First-principles data

Al₃P₂As (I4̄m2, no. 119)
functional: MACE-MPA-0+D3(BJ) (machine-learned potential)
formation energy from the elements: -0.5 eV per atom

In₂PdCuAg₄ (Pmm2, no. 25)
functional: SevenNet-0 (machine-learned potential)
formation energy from the elements: -0.1 eV per atom

HgPbSeTe (R3m)
functional: PBE+D3(BJ)
formation energy from the elements: -0.1 eV per atom

Ni₂Pt₂RuSi₄ (P3m1, no. 156)
functional: DFT-PBE
formation energy from the elements: -0.3 eV per atom